Simulation summary

Crystal; Case; measured; Theory; Remark; Result
orthorhombic zinc orthostannate (001) [spinel (100)]/orthorhombic Ba2PdF6(100) junction; -; -; r2SCAN+rVV10 with HSE06 band edges; -; "ΔEv (Zn2SnO4 relative to Ba2PdF6) 1.95 eV; ΔEc (Zn2SnO4 relative to Ba2PdF6) 0.74 eV"
C49-TiSi2/silicon(110) interface, with In segregation; -; -; r2SCAN with HSE06 band edges; this method failed its lab check; "Schottky barrier height for electrons 0.49 eV; Schottky barrier height for holes 0.63 eV"
cubic zinc selenide (100)/cubic gallium arsenide (100) junction, coincidence cell 2; -; the interface of GaAs with ZnSe: valence band offset = 0.96 eV (GaAs's edge is the higher); r2SCAN+rVV10; -; ΔEv (ZnSe relative to GaAs) -0.45 eV
junction between MgxZn1−xO (x = 0.3125) and MgxZn1−xO (x = 0.125), (0001) orientation, at the in-plane lattice constant of GaN; -; -; HSE06 + SOC; -; "ΔEc (Mg0.125Zn0.875O relative to Mg0.3125Zn0.6875O) -0.268 eV; theoretical band gap of Mg0.3125Zn0.6875O 3.141 eV; theoretical band gap of Mg0.125Zn0.875O 2.728 eV"
La0.6Ca0.4O1.3 on gallium nitride; -; -; DFT-r2SCAN; a learned potential made the glass; "gate insulator density ρ_ins 4.748 g/cm3; high-frequency dielectric constant of the insulator 3.702"
Pca21 ZrO2(100) on C2/c LuNbO4(010); -; -; r2SCAN+rVV10 with HSE06 band edges; -; "ΔEv (ZrO2 relative to LuNbO4) 0.31 eV; ΔEc (ZrO2 relative to LuNbO4) 0.61 eV"
LaRu2/c-BN(001) interface; -; -; r2SCAN with HSE06 band edges; this method failed its lab check; "Schottky barrier height for electrons 4.36 eV; Schottky barrier height for holes 1.42 eV"
rhombohedral germanium telluride (11-20)/tetragonal barium orthostannate (001) junction; -; -; r2SCAN+rVV10 with HSE06 band edges; -; "ΔEv (GeTe relative to Ba2SnO4) 2.91 eV; ΔEc (GeTe relative to Ba2SnO4) -0.80 eV"
MoSi2 on 3C-SiC(110); -; -; DFT-r2SCAN; -; interfacial energy per unit area (γ_int) 2.30 J/m^2
junction between GaAs1−xPx (x = 0.375) and InxGa1−xP (x = 0.375), (001) orientation, at the in-plane lattice constant of GaAs; -; -; HSE06 + SOC; -; "ΔEc (In0.375Ga0.625P relative to GaAs0.625P0.375) 0.029 eV; ΔEv (GaAs0.625P0.375 relative to In0.375Ga0.625P) 0.316 eV; theoretical band gap of GaAs0.625P0.375 1.605 eV; theoretical band gap of In0.375Ga0.625P 1.951 eV"
orthorhombic dicesium trisulfide (110)/monoclinic hafnium oxide (10-1) junction; -; -; r2SCAN+rVV10 with HSE06 band edges; -; "ΔEv (Cs2S3 relative to HfO2) 2.82 eV; ΔEc (Cs2S3 relative to HfO2) -0.42 eV"
P3121 Te(10-10) on P4mm PbTiO3(210); -; -; r2SCAN+rVV10 with HSE06 band edges; -; "ΔEv (Te relative to PbTiO3) 1.46 eV; ΔEc (Te relative to PbTiO3) -0.99 eV"
Zr5Ge3/AlGaN2(0001) interface; -; -; r2SCAN with HSE06 band edges; this method failed its lab check; "Schottky barrier height for electrons 1.59 eV; Schottky barrier height for holes 2.60 eV"
gold(111) in contact with andalusite-structured Al2SiO5(101); -; -; r2SCAN+rVV10; -; vertical distance across the interface 2.18 Å
Bi_As or Bi_P at the In0.5Al0.5As/InP(001) interface; 1.43×10¹⁴ per cm²; -; DFT-r2SCAN; -; "energy at the P site in bulk InP relative to the main interface site 0.03 eV; ΔE (replacing P in InP atomic layer 6, with respect to the main interface site) 0.03 eV; energy difference ΔE when replacing P in the fourth InP atomic layer, measured from the main interface site 0.03 eV; E_rel (P site, InP atomic layer 2, main interface site = 0) 0.00 eV; E(As site, 1st atomic layer of In0.5Al0.5As) − E(main interface site) 0.05 eV; energy at the As site in bulk In0.5Al0.5As relative to the main interface site 0.10 eV"
ruthenium/zinc telluride (001) interface; -; -; r2SCAN with HSE06 band edges; "this method failed a lab check: a barrier's change between two contacts on one III–V crystal; this method failed a lab check: a barrier's change between two nitrides or other such compounds on Si or Ge"; "Schottky barrier height for electrons 1.49 eV; Schottky barrier height for holes 0.46 eV"